Simulation summary

- Co(tmeda)Cl2 adsorbed on Co/Si-terminated CoSi(100) precovered with 20.5 Co per nm², 1.56 nm² cell, tmeda: tetramethylethylenediamine: rev-vdW-DF2 (remark: an adsorbed state may be short-lived; it may split as it lands) shortest bond between an Co atom of the adsorbate and an Co atom of the surface 2.37 angstrom, d(Cl_ads–Co_surf), shortest 2.27 angstrom, longest cobalt-nitrogen bond length in the adsorbate 2.21 angstrom, longest carbon-nitrogen bond length in the adsorbate 1.49 angstrom, intramolecular C–C bond length of the adsorbed species 1.52 angstrom, longest cobalt-chlorine bond length in the adsorbate 2.48 angstrom